DFT results

According to r²SCAN, fcc Rh Σ9 (114)[1-10] symmetrical tilt grain boundary with W impurity (1.23 nm² per solute atom) (remark: this method missed its lab check) has a segregation energy from a substitutional site in bulk Rh (negative if bound) (most stable site) of -0.18 eV.
According to transition-state theory on rev-vdW-DF2//r²SCAN+rVV10 (no better than guessing on published processes), the initial uptake of MoCl5 after the inhibitor ethanol (100 Pa; a layer with a one-molecule gap in each cell wherever it stays) on bare Mo(110) versus amorphous SiO2 with 4.1 OH per nm² (precursor at 10 Pa) (remark: this method missed its lab check on sticking probabilities; first steps on ideal surfaces, not a film's selectivity; one patch of a glass that a learned potential made; the slab has a lower form; this approach missed its lab check on selectivity; uptake on Mo(110) is rough) has a log10 of the uptake rate on Mo(110) over that on SiO2 (250 °C) of 2.0 and a log10 of the uptake rate on Mo(110) over that on SiO2 (400 °C) of 2.5.
At the GGA-PBEsol level, the perovskite phase of LaAlO3 ((001) film coherently strained by -3% in plane, I4/mcm, pseudocubic frame with a ≤ b, monodomain at 0 K and fixed strain) (remark: not checked against measurements) shows a permittivity between fields of ±1 MV/cm (normal to the film) of 30.2, a polarization induced by 1 MV/cm (normal to the film) of 2.58 μC/cm² and an energy density stored at 1 MV/cm (normal to the film) of 1.29 J/cm³.
According to r²SCAN, an O vacancy with 2 Al in place of Hf and Zr beside it near the interface of orthorhombic Hf0.5Zr0.5O2(100) on amorphous SiO2 (offset 0.3 Å from interface no. 1 toward the interior of the orthorhombic Hf0.5Zr0.5O2) (remark: one site in one model; shallow levels aren't counted) has a stable charge with the Fermi level at the VBM of orthorhombic Hf0.5Zr0.5O2 of 2 e and a stable charge with the Fermi level at the CBM of orthorhombic Hf0.5Zr0.5O2 of -2 e.
According to r²SCAN+rVV10, the reaction O-H* + Ru(chd)(CO)3 → O-Ru(CO)3(chd·H)* (Ru(chd)(CO)3 = tricarbonyl(1,3-cyclohexadiene)ruthenium) at a full inhibitor layer of (dimethylamino)trimethylsilane (bound by SiMe3(NMe2) + H* → SiC3H9* + C2H7N; 0.7 per nm²) on methylated a-SiO2 representing SiOCH, with surface densities of 2.8 nm⁻² for Si-CH3 and 1.4 nm⁻² for OH (1.45 nm² supercell) (remark: not checked against measurements; from a constrained structure, not a true saddle; one patch of a glass that a learned potential made; the slab may have a lower form) has a transition-state energy (relative to the separated reactants) of 3.38 eV, an activation barrier (from the adsorbed state) of 4.02 eV and a shift of the transition-state energy by the inhibitor (inhibited less uninhibited surface, each at its best site) of 2.77 eV.
At the GGA-PBEsol level, Mo ad-cluster of 6 atoms on Ti(0001) (most stable 3D or vertical isomer) (remark: the program warned about an electronic state; the slab's magnetism may be an artefact) shows a shortest Mo-Mo distance within the cluster of 2.30 Å, a shortest distance to a surface Ti atom of 2.38 Å, a net Hirshfeld spin moment on the cluster of 0.0 μB and an adhesion energy against the free cluster frozen in this shape (positive if bound) of 20.08 eV.
According to rev-vdW-DF2, the reaction CN* → C* + N* on N/Ti-terminated TiN(100) (remark: not checked against measurements) has a reaction energy (each species adsorbed separately) of 2.72 eV.
According to rev-vdW-DF2, CH3CH(CH3)O* → CH3CHCH3* + O* on the Al-terminated Al3Ti(110) surface (remark: not checked against measurements) has a reaction energy (each species adsorbed separately) of -0.67 eV.
According to transition-state theory on optB88-vdW//r²SCAN+rVV10, the reaction O-H* + Hf(MeCp)2Me2 → O-Hf(MeCp)Me2* + MeCpH (Hf(MeCp)2Me2 = dimethylbis(methylcyclopentadienyl)hafnium) on amorphous HfO2 with 6.7 OH per nm² (1.19 nm² cell, gas at 10 Pa) (remark: r2SCAN+rVV10 missed its lab check on sticking probabilities; a lower path may exist; crowded by its periodic images; one patch of a glass that a learned potential made; with estimated vibrations) has a log10 of the rate constant of the reaction from the adsorbed state in s⁻¹ (250 °C) of -0.5.
According to GGA-PBEsol, Ir_Cu in theta-copper dialuminide (remark: not checked against measurements) has a lowest principal value of the elastic dipole (positive if it expands the crystal) of 2.6 eV, a middle principal value of the elastic dipole (positive if it expands the crystal) of 2.6 eV and a highest principal value of the elastic dipole (positive if it expands the crystal) of 2.9 eV.
At the r²SCAN+rVV10 on rescaled rev-vdW-DF2 geometries level, carbon outdiffusion at the palladium (111) surface (carbon at 1.7 atoms per nm², moving from its lowest energy minimum at depths of 2.15 to 4.3 Å to its lowest at depths up to 2.15 Å) shows an overall barrier (without zero-point energy) of 1.47 eV.
According to r²SCAN + SOC + Boltzmann transport with a constant mean free path, Rh8Zn5B4 (Cmmm) (r2SCAN structure, axes c < a < b) (remark: the same calculation in r2SCAN missed its lab check; so anisotropic that a polycrystal's value can lie far from the mean) has an ordinary weak-field Hall coefficient at 295 K (negative if electron-like) (field along a) of 3.44 ×10⁻¹⁰ m³/C, an ordinary weak-field Hall coefficient at 295 K (negative if electron-like) (field along b) of 1.44 ×10⁻¹⁰ m³/C, an ordinary weak-field Hall coefficient at 295 K (negative if electron-like) (field along c) of -0.450 ×10⁻¹⁰ m³/C and an ordinary weak-field Hall coefficient at 295 K (negative if electron-like) (averaged over directions) of 1.48 ×10⁻¹⁰ m³/C.
At the LAK on r²SCAN geometries level, a Ga atom (bonded to 5 O at 1.84 to 2.28 Å) in a-In-Ga-O (cation ratio In:Ga = 1:5) (defect-free quenched configuration #2) (remark: such values missed their lab check; a learned potential made the glass) shows a quadrupole coupling C_Q of ⁷¹Ga of 19.7 MHz.
According to rev-vdW-DF2//r²SCAN+rVV10, the reaction MoCl5 → MoCl5* (between the inhibitors) at a full inhibitor layer of acetic acid (bound by AcOH → C2H3O2* + ½ H2; 6.7 per nm²), less one molecule per cell, on bare Cu(111) surface (1.48 nm² supercell) (remark: not checked against measurements; the adsorbed precursor is ionized, so this holds only at about one per cell; the inhibitors move aside, over an unknown barrier; the top may be a constrained point on the way into the layer) has an activation barrier (from the adsorbed state) of 0.63 eV.
According to RPBE on r²SCAN geometries, Ti impurity in hafnium nitride (Fm-3m) (chemical potentials bounded by the elemental phases or spontaneous vacancy formation, competing compounds not considered) (remark: not checked against measurements) has an equilibrium activation energy of diffusion as an interstitial, from its most stable site (Hf-rich) of 10.00 eV and an equilibrium activation energy of diffusion as an interstitial, from its most stable site (N-rich) of 10.77 eV.
According to ωB97M-V//r²SCAN+rVV10, the reaction N-H* + HfCpCl3 → N-Hf(C5H5)Cl2* + HCl (HfCpCl3 = trichloro(cyclopentadienyl)hafnium) at a full inhibitor layer of acetylacetone (enol) (bound by Hacac + NH2* → C5H7O2* + NH3; 3.4 per nm²) on a-Si3N4 with an areal density of 4.3 per nm² for NH2 and 4.3 per nm² for NH (1.16 nm² supercell) (remark: not checked against measurements; from a constrained structure, not a true saddle; its edge-sharing tetrahedra may be unusually reactive; one patch of a glass that a learned potential made; the slab has a lower form) has a transition-state energy (relative to the separated reactants) of 4.89 eV, an activation barrier (from the adsorbed state) of 6.06 eV and a shift of the transition-state energy by the inhibitor (inhibited less uninhibited surface, each at its best site) of 5.60 eV.